Computed values

## Cr2W2O9 in Fddd
DFT (r2SCAN) results
net spin moment: 0.0 μB per atom

## tetragonal Cr2YRbO6 in P4/mmm, #123, uniaxial [100] strain of -1.2%
HSEsol results
net spin moment: 0.4 μB per atom